Task: estimate the PBEsol on HSE06 geometries result for a Si dangling bond (backed by three O) with added F (charge 0; 3.9 Å into the amorphous SiO2 from the interface; nearest its centre are Si at 0.8 Å, F at 0.8 Å and O at 2.0 Å) in a stack of SiO2 on (001) silicon (model 3) (remark: atoms' shifts narrowly missed their lab check; one small model of the interface).
Answer: average initial-state O 1s BE shift due to the defect for 3 atoms 3.9 Å from its center 0.00 eV, initial-state O 1s BE shift due to the defect for the atom with the lower of 2 distinct values 4.0 Å from its center -0.04 eV, change in O 1s binding energy on introducing the defect (initial-state model, single atom, higher in value of 2 kinds of site 4.0 Å from the defect centre) 0.02 eV, change in initial-state O 1s binding energy caused by the defect at one atom 4.2 Å from its centre 0.03 eV, change in initial-state Si 2p binding energy caused by the defect at one atom 4.5 Å from its centre -0.03 eV and change in initial-state O 1s binding energy caused by the defect at one atom 4.5 Å from its centre 0.03 eV

Q: What does PBEsol on HSE06 geometries give for interstitial H (charge -1; 0.5 Å into the amorphous SiO2 from the interface; nearest its centre are H at 0.0 Å, Hf at 1.8 Å and O at 2.5 Å) in a stack of amorphous HfO2 on an amorphous SiO2 substrate (remark: atoms' shifts narrowly missed their lab check; one small model of the interface; includes a wider rearrangement of the stack)?
A: The change in initial-state O 1s binding energy caused by the defect at one atom 3.5 Å from its centre is 0.02 eV, the change in initial-state Si 2p binding energy caused by the defect at one atom 3.6 Å from its centre is -0.18 eV and the change in initial-state O 1s binding energy caused by the defect at one atom 3.6 Å from its centre is -0.17 eV.

Q: What does PBEsol on HSE06 geometries give for interstitial H (charge -1; 2.5 Å into the 4H-SiC from the interface at the Si face (0001) of 4H-SiC; nearest its centre are H at 0.0 Å, Si at 1.7 Å and Si at 1.8 Å) in a stack of SiO2 on polar 4H-SiC surfaces (remark: atoms' shifts narrowly missed their lab check; one small model of the interface)?
A: The change in initial-state O 1s binding energy caused by the defect at one atom 3.4 Å from its centre is -0.84 eV, the change in initial-state Si 2p binding energy caused by the defect at one atom 3.5 Å from its centre is -0.45 eV and the average initial-state Si 2p BE shift due to the defect for 4 atoms 3.6 Å from its center is -0.47 eV.

Q: What does PBEsol on r2SCAN geometries give for interstitial O (2.0 Å into the monoclinic HfO2(010) from the electrode's outer plane; nearest its centre are O at 0.0 Å, Hf at 2.0 Å and Ti at 2.1 Å) in a stack of metal-insulator-metal stack of monoclinic (010) HfO2 with (001) TiN electrodes and an additional oxygen dose of 3.7 × 10¹⁴ atoms/cm² (remark: atoms' shifts narrowly missed their lab check; one small model of the interface; includes a wider rearrangement of the stack)?
A: The change in initial-state O 1s binding energy caused by the defect at one atom 3.5 Å from its centre is -0.14 eV, the initial-state Ti 2p BE shift due to the defect for the atom with the lower of 2 distinct values 3.6 Å from its center is -0.04 eV, the change in Ti 2p binding energy on introducing the defect (initial-state model, single atom, higher in value of 2 kinds of site 3.6 Å from the defect centre) is 0.02 eV and the change in initial-state N 1s binding energy caused by the defect at one atom 3.6 Å from its centre is -0.24 eV.

Q: What does PBEsol on HSE06 geometries give for an O vacancy (charge -2; 1.8 Å into the orthorhombic Hf0.5Zr0.5O2 from the interface; nearest its centre are Zr at 1.8 Å, Hf at 1.8 Å and Zr at 2.1 Å) in a stack of Hf0.5Zr0.5O2 (orthorhombic, (100) orientation) on SiO2 (amorphous) (remark: atoms' shifts narrowly missed their lab check; one small model of the interface; the alloy is an ordered stand-in)?
A: The initial-state O 1s BE shift due to the defect for the atom with the lower of 2 distinct values 3.2 Å from its center is -0.33 eV, the change in O 1s binding energy on introducing the defect (initial-state model, single atom, higher in value of 2 kinds of site 3.2 Å from the defect centre) is -0.19 eV, the change in initial-state Zr 3d binding energy caused by the defect at one atom 3.2 Å from its centre is -0.56 eV, the change in initial-state O 1s binding energy caused by the defect at one atom 3.6 Å from its centre is -0.41 eV and the change in initial-state O 1s binding energy caused by the defect at one atom 3.7 Å from its centre is -0.22 eV.